Computed values

[RPBE//rev-vdW-DF2] reaction WCp2* + O* → W(Cp)* + cyclo[CH(O)CHCHCHCH]* on W(110) (remark: this method puts whole depositions too far uphill): energy change of the surface reaction, each species adsorbed on its own = 1.22 eV
[RPBE//rev-vdW-DF2] reaction HBr* → Br* + H* on N-terminated ε-TaN(10-11) (remark: not checked against measurements): energy change of the surface reaction, each species adsorbed on its own = -2.65 eV
[ωB97M-V//r2SCAN+rVV10] Si(100)-(2×1):H with one H on each dimer atom, etch step (*Si)2(*SiH)GeH + F2(g) → (*Si)2GeHF + *SiHF (F2 breaking the Ge-Si dimer bond; Ge in place of the reacting Si atom), lateral cell area of 1.18 nm² (remark: not checked against measurements): energy of the product relative to the separated reactants = -7.09 eV, minimum ΔE_rxn over the sites sampled (separated reactants → product) = -7.27 eV
[HSE06-D3(BJ)//r2SCAN+rVV10] amorphous Si3N4 with 4.3 NH2 and 4.3 NH per 100 Å² of surface, reaction [CH3O3S]* + Ru(tmm)(CO)3 → [CH3O3S]Ru(tmm)(CO)2* + CO (Ru(tmm)(CO)3 = tricarbonyl(trimethylenemethane)ruthenium) at a full inhibitor layer of methanesulfonic acid (bound by MeSO3H + NH2* → CH3SO3* + NH3; 3.4 per nm²), less one molecule per cell,, lateral cell area: 1.16 nm² (remark: not checked against measurements; its edge-sharing tetrahedra may be unusually reactive; one patch of a glass that a learned potential made; the slab has a lower form): adsorbed-product state energy with respect to the isolated reactants = 0.71 eV, energy of the separated products relative to the separated reactants = 0.91 eV
[RPBE//rev-vdW-DF2] the reaction CHCHCHCHCCHC* → CHCHCCHC* + C2H2* on Rh(111) (remark: not checked against measurements): energy change of the surface reaction, each species adsorbed on its own = 0.26 eV
[r2SCAN+rVV10] native oxide of Co metal (wurtzite CoO(0001) model, 5.7 bridging OH groups per nm²), reaction [C5H7O2]* + Hf(NMe2)4 → NMe2* + [C5H7O2]Hf(NMe2)3* (Hf(NMe2)4 = tetrakis(dimethylamido)hafnium) at a full inhibitor layer of acetylacetone (enol) (bound by Hacac + OH* → C5H7O2* + H2O; 2.8 per nm²), lateral cell area: 1.40 nm² (remark: not checked against measurements; a surface atom is drawn up, over an unknown barrier; other bonds change too): adsorbed-product state energy with respect to the isolated reactants = 0.43 eV
[rev-vdW-DF2//r2SCAN+rVV10] dried amorphous SiO2, with strained, exposed Si and 1.4 free OH per nm², reaction O-H* + SiMe3(NMe2) → O-SiMe3* + HNMe2 (first ligand exchange), 1.45 nm² slab cell (remark: not checked against measurements; one patch of a glass that a learned potential made): overall reaction energy, from separated reactants to separated products = -0.96 eV, reaction energy excluding product desorption (separated reactants to adsorbed products) = -1.37 eV, energy cost of desorbing the gaseous product from the surface = 0.41 eV
[RPBE//rev-vdW-DF2] cyclo[C(CH)CCCHCH]* isomerization to CHCCHCHCC* over Si-terminated PtSi(011) (indexed with b < a < c) (remark: not checked against measurements): energy change of the surface reaction, each species adsorbed on its own = 0.22 eV